Simulation summary

tetragonal La₂Sn₂O₅S₂ [I4/mmm, No. 139]; r2SCAN meta-GGA; calculated band-gap energy 1.18 eV
cubic Nb₇Bi [Pm3̄, No. 200]; r2SCAN meta-GGA; G 76 GPa; modulus of elasticity 197 GPa
triclinic Si₃PON₅ [P1, No. 1]; GGA-PBEsol; max. atomic displacement (electron polaron) 0.000 Å
cubic ThP [Fm3̄m, No. 225], spin-orbit: if heavy; Ziman's formula (on r2SCAN's electron-phonon coupling, with PBEsol's spin-orbit correction); relative increase in electron-phonon resistivity with temperature at 300 K in r²SCAN (spin-orbit correction included, if any) 0.365 % per K
orthorhombic LaNiC₂ [Amm2, No. 38]; r2SCAN meta-GGA; net magnetization 0.00 μB per atom
Sc3HfN4 [Cmmm], wavelength: 633, thickness: 10; r2SCAN, for the best-conducting or the mean polarisation; first plasmon energy Ep (best-conducting or mean polarisation) 1.86 eV; photon energy at which the interband ε2 reaches 1 for the best-conducting or the mean polarization 0.55 eV
ZnPt3O7 [P63]; r2SCAN meta-GGA; D_calc 9.70 g/cm^3; cohesive energy (E_coh) 4.24 eV atom⁻¹
orthorhombic CaTa₆O₁₂ [Imm2, No. 44]; r2SCAN meta-GGA; D_calc 9.29 g/cm^3; decomposition energy (negative if stable) -24 meV atom⁻¹; cohesive energy (E_coh) 7.38 eV atom⁻¹; N(EF) 0.14 per eV per atom
hexagonal VSi₂, spin-orbit: if heavy; r2SCAN meta-GGA; ω_log (r2SCAN, with any SOC correction) 34.7 meV; clean-limit λL (r2SCAN, SOC-corrected where applicable) 83 nm; intrinsic coherence length ξ0 (r²SCAN, SOC-corrected where applicable) 393 nm; r2SCAN λ⟨ω²⟩ with spin-orbit correction where applied 567 meV²
rhombohedral CuBS [R3m, No. 160]; r2SCAN+D4; D_calc 4.49 g/cm^3; decomposition energy (negative if stable) 430 meV atom⁻¹
tetragonal CdGa₂GeAs₄ [I4̄, No. 82]; r2SCAN+rVV10; G 38 GPa; modulus of elasticity 96 GPa
Li3Be2ZnAs3 [P3m1]; DD-RSH-CAM with spin-orbit coupling; calculated band-gap energy 1.52 eV
Mn2TiO6 [Pnnm]; r2SCAN+U; largest atom-resolved magnetic moment 2.57 μB; magnetisation μ0M 0.00 T; E(lowest non-FM order) − E(FM) -21 meV per magnetic atom
(010) orthorhombic Hf₃C₂N surface [Immm, No. 71]; r2SCAN meta-GGA; electron work function 3.00 eV
monoclinic Y₃ON [C2/m, No. 12]; r2SCAN meta-GGA; B0 109 GPa
tetragonal NaReO₄ [I4₁/a, No. 88], gap: HSE06, wavelength: 470, thickness: 500; r2SCAN with independent particles and HSE06's gap; polarization anisotropy of the absorption onset 0.02 eV; linear absorption coefficient at a wavelength of 470 nm 0.00 per μm; photovoltaic efficiency limit for an absorber thickness of 500 nm 0.0 %; ion-clamped dielectric constant within the independent-particle approximation (IPA) 3.73; Abbe coefficient 29.4
orthorhombic TaNiGa [Cmcm, No. 63]; r2SCAN meta-GGA; B0 209 GPa
tetragonal Rb₂Si₂O₅ [P4₂/nmc, No. 137]; HSE06 hybrid DFT; calculated Eg^dir 6.23 eV; calculated SOC-corrected band gap 6.23 eV
rhombohedral In₃Rh₄Sb₃Te₆ [R3, No. 146]; r2SCAN+rVV10; G 47 GPa; modulus of elasticity 118 GPa
triclinic Cs₄TlZr₇Ti₄Nb₇O₄₂ [P1, No. 1]; HSE06 hybrid DFT; net magnetization 0.00 μB per atom
NiP [Fm-3m]; r2SCAN meta-GGA; calculated band-gap energy 0.00 eV
trigonal SrZnGaSi₅As₂ [P3̄m1, No. 164], temperature: 300; Boltzmann equation in the hybrid HSE06; direction-averaged lattice thermal conductivity κ_lat at 300 K from the HSE06 phonon BTE 12.17 W/m·K; min. principal κL (300 K, BTE, HSE06) 2.61 W/m·K; ratio of maximum to minimum directional lattice thermal conductivity at 300 K from the Boltzmann transport equation with HSE06 6.50; mean ratio of phonon linewidth to phonon frequency at 300 K from the Boltzmann equation with HSE06 force constants 0.82 %; ratio of coherences' conductivity κC to total lattice thermal conductivity at 300 K (Boltzmann equation, HSE06) 2.74 %
BeB2CN4 [I-4]; r2SCAN meta-GGA; formation energy per atom -0.85 eV atom⁻¹
monoclinic Ni₄GeSi₃ [Pm, No. 6]; r2SCAN meta-GGA; net magnetization 0.00 μB per atom